Simulation summary

| Formula | Case | Functional | Remark | Shortest edge of the pseudocubic cell [Å] | Middle edge of the pseudocubic cell [Å] | Longest edge of the pseudocubic cell [Å] |
|---|---|---|---|---|---|---|
| monoclinic (P21/c) ZrO2 with Sc on 6.25% of the cation sites and compensating vacancies on 1.56% of the O sites | clamped to the polar phase's (111) plane at +3% biaxial strain, in its own lowest orientation, one quasi-random Zr30Sc2O63 cell | DFT-LDA | not checked against measurements | 4.951 | 5.099 | 5.316 |
| tetragonal (P42/nmc) phase of Hf0.5Zr0.5O2 doped with Sr on 3.12% of cation sites, with 1.56% of the O sites vacant for charge compensation | lattice-matched to the polar phase's (001) plane under -3% biaxial strain, own minimum-energy orientation, cation disorder from a single Zr16Hf15SrO63 SQS | r2SCAN meta-GGA | not checked against measurements; the tetragonal cell is distorted, and is tetragonal only on average; the atoms moved further after the cell was relaxed, which leaves some stress | 4.905 | 5.119 | 5.269 |
| tetragonal Hf0.5Zr0.5O2 (P42/nmc) | lattice-matched to the polar phase's (001) plane under +1% biaxial strain, own minimum-energy orientation, cation disorder from a single Hf16Zr16O64 SQS | r2SCAN meta-GGA | not checked against measurements | 5.054 | 5.101 | 5.319 |
| tetragonal (P42/nmc) phase of ZrO2 doped with Y on 6.25% of cation sites, with 1.56% of the O sites vacant for charge compensation | lattice-matched to the polar phase's (001) plane under +1% biaxial strain, own minimum-energy orientation, cation disorder from a single Zr30Y2O63 SQS | r2SCAN+rVV10 | not checked against measurements | 5.072 | 5.127 | 5.333 |
| tetragonal (P42/nmc) phase of Hf0.5Zr0.5O2 doped with Cr on 18.8% of cation sites, with 4.69% of the O sites vacant for charge compensation | unstressed, disorder represented by a single Hf13Zr13Cr6O61 quasirandom cell | DFT-LDA | not checked against measurements; the tetragonal cell is distorted, and is tetragonal only on average | 4.995 | 4.995 | 5.093 |
| ZrO2:Be (3.12 cat%) in the monoclinic P21/c phase with compensating V_O on 1.56% of sites | lattice-matched to the polar phase's (111) plane under +2% biaxial strain, own minimum-energy orientation, cation disorder from a single Zr31BeO63 SQS | DFT (PBEsol) | not checked against measurements | 4.951 | 5.125 | 5.334 |
| ZrO2 + 3.12 at.% Sr (cation basis), orthorhombic Pbca, antipolar, with 1.56% of O sites empty to balance the dopant charge | lattice-matched to the polar phase's (111) plane under -1% biaxial strain, own minimum-energy orientation, cation disorder from a single Zr31SrO63 SQS | DFT-LDA | not checked against measurements | 4.986 | 5.041 | 5.202 |
| P21/c monoclinic phase of HfO2 with In dopants on 3.12% of cation sites and Ta co-dopants on 3.12% | unstressed, disorder represented by a single Hf30InTaO64 quasirandom cell | DFT-LDA | not checked against measurements | 5.047 | 5.141 | 5.214 |
| Ge-doped tetragonal Hf0.5Zr0.5O2 (P42/nmc) with 6.25% of the cation sites substituted | lattice-matched to the polar phase's (001) plane under +2% biaxial strain, own minimum-energy orientation, cation disorder from a single Hf15Zr15Ge2O64 SQS | r2SCAN+rVV10 | not checked against measurements; the tetragonal cell is distorted, and is tetragonal only on average | 5.024 | 5.118 | 5.383 |
| monoclinic (P21/c) ZrO2 with Si on 6.25% of the cation sites | clamped to the polar phase's (001) plane at -3% biaxial strain, in its own lowest orientation, one quasi-random Zr30Si2O64 cell | r2SCAN+rVV10 | not checked against measurements | 4.897 | 5.147 | 5.429 |
| tetragonal (P42/nmc) ZrO2 with In on 12.5% of the cation sites and compensating vacancies on 3.12% of the O sites | stress-free, one quasi-random Zr28In4O62 cell | HSE06 hybrid DFT | not checked against measurements | 5.084 | 5.094 | 5.182 |
| tetragonal (P42/nmc) ZrO2 with Mg on 3.12% of the cation sites and compensating vacancies on 1.56% of the O sites | clamped to the polar phase's (001) plane at -1% biaxial strain, in its own lowest orientation, one quasi-random Zr31MgO63 cell | DFT-LDA | not checked against measurements | 4.964 | 5.039 | 5.151 |